DFT results

r2SCAN meta-GGA run on TiMoSiGe (space group Pmm2), Bi at the Ge position (Bi_Ge), on 1 of 8 sublattice sites finished: unit cell dimension a = 3.064 Å, unit-cell parameter b = 7.742 Å, c = 5.319 Å, average of the 12 shortest interatomic distances from the doping site = 2.943 Å, change in average atomic volume = 2.477 %
r2SCAN meta-GGA run on IrSiTe (space group P21/c), (010) surface, 12.5 Å film finished: calculated band gap Eg = 0.30 eV
MACE-MPA-0 (machine-learned potential) run on Ta₅W₂CN₆ (space group P3m1) finished: elastic constant C44 = 89.74 GPa, Poisson's ratio (Hill) = 0.338
r2SCAN meta-GGA run on SnGe₃Si₂N₈ (space group C2/m) finished: unit cell dimension a = 9.998 Å, unit-cell parameter b = 5.774 Å, c = 5.838 Å
HSE06+D3 run on Ca2CdI6 (space group P-31m), sheet, 4 layers (remark: doubtful: the cell may not be fully relaxed) finished: vertical distance between the top and bottom atoms = 24.45 Å, mean layer spacing = 6.988 Å
r2SCAN+rVV10 run on Sc₂Ga₃AlN₆ (010) surface (space group Cmmm), 19.2 Å slab finished: electron affinity (EA) = 3.16 eV
r2SCAN meta-GGA run on Rh₂AsBi (space group P2₁/c) finished: electronic DOS in a window of about ±0.4 eV centered on the Fermi energy = 0.520 states/eV per atom
r2SCAN meta-GGA run on CsCaI3 (space group R-3c), (10-10) surface, 7.5 Å film finished: γ_surf = 0.21 J/m^2
HSE06+D3 run on CdAlCl4 (space group P-1), sheet, 1 layer finished: ⟨dNN⟩ = 2.222 Å, vertical distance between the top and bottom atoms = 5.971 Å, unit cell dimension a = 6.644 Å, unit-cell parameter b = 6.650 Å
r2SCAN meta-GGA run on HfNb₅C₃N₃ (space group P3m1), Zr at the Hf position (Zr_Hf), on 1 of 4 sublattice sites finished: unit cell dimension a = 3.067 Å, c = 16.42 Å, average of the 6 shortest interatomic distances from the doping site = 2.294 Å, change in average atomic volume = 0.180 %
GGA-PBEsol run on BaTeS₃ (space group Pnma) finished: cell volume per atom = 26.9 Å³/atom
vdW-DF3-opt1 run on Pb₃Sn₃S₂Se₄ (101̄0) surface (space group P3̄m1), 7.3 Å slab finished: ionization energy = 5.11 eV
r2SCAN meta-GGA run on AlB2 (space group P6/mmm), Rh substituting for Al, 1 in 18 (remark: doubtful) finished: substitutional energy = 0.38 eV
GGA-PBEsol run on Mg3ZnO4 (space group P-43m), P substituting for O, 1 in 16 finished: substitutional energy = 6.82 eV
r2SCAN meta-GGA run on Ba2AgO3 (space group Immm), N substituting for O (next to 2 Ag), 1 in 15 finished: substitutional energy = 4.30 eV
HISS run on Co₂Pt₂NiAl, slab model of the (010) surface, thickness t ≈ 7 Å (ordered-cell indices) (remark: doubtful) finished: work function φ = 4.66 eV
MS-PBEl run on tetragonal perovskite potassium manganese fluoride (space group I4/mcm), Ga at the Mn position (Ga_Mn), on 1 of 8 sublattice sites finished: net magnetic moment of the simulation cell (spin only) = 4 μ_B, maximum local spin moment = 4.570 μ_B
HSE06 hybrid DFT run on ZnSn2Bi (space group R3m), (11-20) surface, 8.7 Å film finished: work function φ = 4.12 eV
GGA-PBEsol run on La₈As₄Sb₃P (space group I4/mmm) finished: E_form = -1.40 eV atom⁻¹
DFT-LDA run on alpha-P3N5 (space group C2/c) finished: calculated widest band gap in the vicinity of the Fermi level = 3.535 eV, calculated energy gap between occupied and unoccupied states = 3.535 eV [experimental value: P3N5 (amorphous): optical gap = 5.1 eV (film, approximate value)]
SCAN run on barium aluminate (BaAl₂O₄) (space group Ama2) finished: calculated band gap Eg = 4.46 eV [experimental value: BaAl2O4 (P63): band gap = 5.8 eV (approximate)]
r2SCAN meta-GGA run on La₂Pt₄SnSi₃ (space group C222) finished: electronic DOS in a window of about ±0.4 eV centered on the Fermi energy = 0.480 states/eV per atom
r2SCAN+rVV10 run on B2 TiCo (space group Pm-3m), Cr substituting for Ti, 1 in 16 finished: electronic DOS in a window of about ±0.4 eV centered on the Fermi energy = 0.573 states/eV per atom, spin polarisation near the Fermi level = 63.98 %, net magnetic moment of the simulation cell (spin only) = 16.56 μ_B, maximum local spin moment = 2.904 μ_B
r2SCAN meta-GGA run on CrCo4 (space group I4/m), (001) surface, 3.4 Å film (remark: doubtful: the cells may be in different spin or electronic states, so their differences needn't come from the stated change) finished: electronic DOS in a window of about ±0.2 eV centered on the Fermi energy = 0.769 states/eV per atom, spin polarisation near the Fermi level = -35.54 %, maximum local spin moment = 3.744 μ_B